Calculated properties

According to DFT-r2SCAN, AgAu5Al (space group P4/mmm) has a bulk modulus of 129 GPa.
According to r2SCAN+rVV10, Y4SbAs3 (space group Cmmm) has a bulk modulus of 78 GPa.
According to r2SCAN+rVV10, C26H24MnN6O2S2 (space group P-1) has a density of states effective mass for electrons of 5.1 mₑ, an effective conduction band density of states (300 K) of 2.9e+20 per cm³, an energy offset of the next same-spin conduction band of 0.00 eV, a hole DOS mass mdh of 14 mₑ, a Nv at 300 K of 1.3e+21 per cm³ and a valence-band separation Ev1 − Ev2 within the VBM spin channel of 0.50 eV.
According to DFT-r2SCAN, Na3Mg(CO3)(PO4) (space group P21/m) has a bulk modulus of 69 GPa.